| Compound | Symmetry | System | Method | Remark | Result |
|---|---|---|---|---|---|
| TiVSi4 | F222 | (110) surface, 8.1 Å film | optB86b-vdW | - | WF 4.32 eV |
| CaMn2Ge2 | I4/mmm | (100) surface, 7.9 Å film | PBEsol | - | DOS near E_F (about ±0.2 eV) 0.575 states/eV per atom; spin polarisation in the vicinity of the Fermi level -31.33 %; highest spin magnetic moment among all atomic sites 2.815 μB |
| WMoS2Se2 | Pm | - | r2SCAN+D3(BJ) | - | volume 19.1 Å³ per atom |
| Ga5AlN6 | Cm | - | PBE0@PBE | - | calculated largest spacing between adjacent energy levels near the Fermi level 4.026 eV; calculated HOMO-LUMO gap 4.026 eV |
| Al2NP | P3m1 | (11-20) facet, 3.5 Å film | HSE06 | - | EA 2.70 eV |
| Ga3AlP4 | P-4m2 | Si dopant on a P site (next to 4 Ga), 1 in 16 | PET-OMat-S (machine-learned potential) | - | energy of substitution 1.57 eV |
| Cr3TaCN3 | P3m1 | (11-20) surface, 6.9 Å film | r2SCAN | doubtful | surface energy σ 2.44 J/m² |
| In3AlTe4 | Cmcm | - | PET-MAD-S 1.6 (machine-learned potential) | - | formation energy from the elements -0.44 eV/atom |